Computed values

r²SCAN+rVV10 run on lone platinum adatom on suspended monolayer 1H-WSe2 with one oxygen dopant replacing an Se atom of the upper face, where it lands from above finished: Bader charge of Pt = -0.16 e, Hirshfeld moment of Pt = 0.00 μB, net spin moment = 0 μB, shortest Pt-Se distance = 2.33 Å, shortest Pt-W distance = 2.72 Å